DFT results

## CdHg3Se2Te2 (Cmm2)
HSE06 results
calculated smallest direct gap: 0.163 eV

## V-Cr-Fe compound V4CrFe (P4/mmm), biaxially strained by +1% in the (001) plane
r²SCAN results
remark: without LO-TO splitting
highest-frequency Γ mode without LO–TO splitting: 342 cm^-1

## glaserite-type Cs3NaMo2O8
r²SCAN results
electron effective mass: 4.13 mₑ

## BeMg3S2Te2 (R3m)
PBEsol results
bulk modulus: 50 GPa

## Zr-Ti-Nb compound Zr2TiNb6 (Fmmm)
r²SCAN results
average distance from Zr to its 14 nearest neighbors: 3.142 Å

## Li2SrSnTe2Se2 (Fmm2)
PBEsol results
lowest Γ-point phonon frequency excluding acoustic modes (imaginary reported as negative): 55.16 cm^-1

## CsMgAgS2 (Cmme), +1.5% biaxial strain in the (010) plane
PET-OMAD-S+D3(BJ) (machine-learned potential) results
strain energy: 1.920 meV atom⁻¹
average in-plane stress (tensile positive): 0.798 GPa

## Mg4STe2Se (Pm)
r²SCAN results
V/N: 28.9 Å3/atom

## Pd6Te3Se (R3)
r²SCAN results
remark: without LO-TO splitting
highest-frequency Γ mode without LO–TO splitting: 201 cm^-1

## Co-Sn compound CoSn2 (I4/mcm)
LDA results
DOS within ~0.2 eV of EF: 0.514 states/eV per atom

## Ti-Nb-Mn compound TiNb2Mn3 (P4/mmm), uniaxial strain ε = -0.5% along [100]
PBEsol results
V/N: 13.5 Å3/atom

## Sr3Lu2O5Te (P4/mmm)
LDA results
E_f: -3.14 eV per atom

## MnCuZn6 (P4/mmm), -1% biaxial strain in the (001) plane
r²SCAN results
lowest Γ-point phonon frequency excluding acoustic modes (imaginary reported as negative): 100.8 cm^-1

## TaNbCo6 (P4/mmm)
r²SCAN results
V/N: 11.7 Å3/atom

## GeO2 (Ima2), +2% uniaxial strain along [100]
r²SCAN results
remark: doubtful: two programs disagree under PBEsol
unit-cell parameter a: 11.11 Å
lattice parameter b: 8.112 Å
mean nearest-neighbour distance: 1.738 Å
smallest first-neighbour distance of germanium: 1.729 Å
maximum first-shell Ge–neighbour separation r_max: 1.753 Å

## NaIn3P2Te2 (P-4m2), -1% biaxial strain in the (001) plane
HISS results
calculated bandgap: 1.51 eV

## La2PtSe (R-3m)
rev-vdW-DF2 results
bulk modulus: 69 GPa

## Ga2AlNP2 (Imm2), 4 GPa
AM05 results
V/N: 16.3 Å3/atom

## Pd-Cu-Sn compound Pd2CuSn4 (R-3m), biaxially strained by -1.6% in the (10-10) plane
MACE-MPA-0 (machine-learned potential) results
V/N: 21.4 Å3/atom

## Sc2ZnC (scandium zinc carbide) (P6_3/mmc)
PET-OMat-S (machine-learned potential) results
Hill-averaged shear modulus GH: 37.59 GPa
modulus of elasticity (Hill average): 95.88 GPa
second-order elastic constant C11: 151.1 GPa
second-order elastic constant C12: 50.27 GPa
second-order elastic constant C13: 33.84 GPa
second-order elastic constant C33: 112.5 GPa

## Sc-Hf-Mn compound Sc2HfMn (P4/mmm)
PBEsol results
bulk modulus: 79 GPa

## CsTaOBrF3 (P1)
HSE06+D3(BJ) results
bulk modulus: 17 GPa

## CaCoPtO6 (calcium cobalt platinum oxide) (P312), lattice fixed to that of CaIrPtO6
PBEsol results
lowest Γ-point phonon frequency excluding acoustic modes (imaginary reported as negative): 145.1 cm^-1

## MgZnO2 (magnesium zinc oxide) (I4_1/amd), 5 GPa
PBEsol+U results
V/N: 8.8 Å3/atom